DFT results

Compound; Space group; Case; Functional; Mixing energy per atom (ΔE_mix) [meV atom⁻¹]; Regular-solution interaction parameter [eV per shared site]; Density [g/cm3]; Volume expansion relative to Vegard's rule [%]
Sc0.233Ca0.767Si; Cmcm; chemically disordered alloy; DFT (r2SCAN); 61.7; 0.690; 2.59; -0.6
Cu1.917Ag1.083AsS4; Pmn21; chemically disordered alloy; DFT (r2SCAN); 16.7; 0.193; 4.68; -0.2